We ran DFT-HSE06 on a random solid solution of ZnGe$_{x}$Si$_{1-x}$As$_{2}$ (x = 0.893) (space group I-42d, #122) and found that its calculated gap bowing is 0.16 eV. We ran DFT-HSE06 on a random alloy of SnS0.75Te0.25 (space group Pnma) and found that its calculated gap bowing is -0.14 eV.